Computed values

compound & space group & system & method & remark & result \\
\hline
Lu2Co2O3Se2 & I4/mmm, No. 139 & - & PET-OMat-S (machine-learned potential) & not the ground state; without LO-TO splitting & highest Γ-point phonon frequency 559 1/cm \\
ScAgGa & P-6m2, No. 187 & - & LDA & - & average volume per atom 17.2 Å³/atom \\
Ti2V2CN3 & Cmmm & - & PBEsol & - & average volume per atom 9.0 Å³/atom \\
Mg3SnSi2O8 & C2/m, No. 12 & - & r2SCAN & - & hole effective mass (harmonic mean over directions) 2.409 m_e \\
TaWMo2S8 & Cm, No. 8 & - & rev-vdW-DF2 & - & E_form -1.05 eV atom⁻¹ \\
Co2Pt3Ni2 & I4mm, No. 107 & uniaxial [110] strain of +2.4% & EAM (force field) & doubtful & average volume per atom 12.4 Å³/atom \\
MgZrNi4 & F-43m, No. 216 & - & HSEsol & - & DOS within ~0.2 eV of EF 0.398 states/eV per atom \\
HfCd & P4/nmm, No. 129 & - & vdW-DF2 & - & elastic constant C13 42.19 GPa; elastic constant C33 75.17 GPa; elastic constant C44 20.46 GPa; Poisson's ratio (Voigt–Reuss–Hill average) 0.335; polycrystalline longitudinal elastic wave velocity vl 2.965 km s⁻¹; transverse wave speed cT in a polycrystalline solid 1.476 km s⁻¹ \\
Ca8Pd5AuZn2 & Fmm2 & Fmm2 order with 50% unlike pairs & mBEEF & - & DOS within ~0.4 eV of EF 0.448 states/eV per atom \\
MgY2 & I4/mmm & +0.75% biaxial strain in the (100) plane & PET-OMat-S (machine-learned potential) & - & average volume per atom 29.3 Å³/atom \\
SnPb2TeO4Br2 & Amm2, No. 38 & under biaxial strain of -2.4% in the (100) plane & PET-OMat-S (machine-learned potential) & - & strain energy 6.802 meV per atom; half-trace of the in-plane stress tensor (compression negative) -2.222 GPa \\
rutile VO2 & P42/mnm & spins up-down-up-down & MS-PBEl & - & magnetic moment per atom 0.00 μ_B/atom \\
spinel ZnTi2O4 & - & under biaxial strain of +1% in the (111) plane & PBEsol & - & DOS within ~0.4 eV of EF 0.558 states/eV per atom; strain energy 1.389 meV per atom; half-trace of the in-plane stress tensor (compression negative) 2.323 GPa \\
Cs2UI6 & P-3m1, No. 164 & - & PBEsol & - & largest on-site spin moment 2.030 μ_B \\
SnGe & F-43m, No. 216 & - & rSCAN & - & average volume per atom 28.7 Å³/atom \\
Ta11Cr & Cmmm, No. 65 & (100) biaxial strain, ε∥ = +1.6%, ε⊥ = 0 & PBEsol & - & DOS within ~0.4 eV of EF 1.285 states/eV per atom; strain energy 12.27 meV per atom; half-trace of the in-plane stress tensor (compression negative) 7.033 GPa \\